## hexagonal Ni2SnSb [P-6m2, #187]
vdW-DF results
DOS within ~0.2 eV of EF: 0.515 states/eV per atom
average vF: 6.313 10⁵ m/s

## monoclinic SrCuMnSe3 [P21/m, #11], (010) slab, film thickness 7.8 Å
DFT (PBEsol) results
DOS within ~0.2 eV of EF: 0.311 states/eV per atom
spin polarization around the Fermi energy: 99.23 %
maximum spin magnetic moment on a single atom: 3.568 μB

## monoclinic Sc2PdZn6 [C2/m, #12]
r²SCAN-L results
DOS within ~0.2 eV of EF: 0.510 states/eV per atom

## Zr2TaSe5Te [Cm], sheet, 2 layers
rVV10 results
DOS within ~0.2 eV of EF: 0.427 states/eV per atom

## hexagonal ZrAgAl [P-6m2, #187], (11-20) slab, film thickness 6.7 Å
hybrid DFT (HSE06) results
DOS within ~0.2 eV of EF: 0.560 states/eV per atom

## rhombohedral SrCa2Mg2Ga2 [R-3m, #166], (11-20) slab, film thickness 12.1 Å
DFT (r2SCAN) results
DOS within ~0.2 eV of EF: 0.567 states/eV per atom

## Rh4Cu [R-3m], (10-11) surface, 6.9 Å film
hybrid DFT (HSE06) results
DOS within ~0.2 eV of EF: 0.800 states/eV per atom

## orthorhombic Rh5Ge3 [Pbam, #55], (100) slab, film thickness 5.4 Å
hybrid DFT (HSE06) results
DOS within ~0.2 eV of EF: 0.515 states/eV per atom

## orthorhombic Ac4CoCl5 [Immm, #71]
r²SCAN+rVV10 results
DOS within ~0.2 eV of EF: 0.388 states/eV per atom

## monoclinic Hf3BSe3 [P21/m, #11], (010) slab, film thickness 3.6 Å
DFT (r2SCAN) results
DOS within ~0.2 eV of EF: 0.313 states/eV per atom

## tetragonal Ni7Ge2Si [I4/mmm, #139], (100) slab, film thickness 3.6 Å
r²SCAN+rVV10 results
DOS within ~0.2 eV of EF: 0.931 states/eV per atom

## hexagonal Zr3NbC2N2 [P-6m2, #187], (11-20) slab, film thickness 6.3 Å
HISS results
DOS within ~0.2 eV of EF: 0.415 states/eV per atom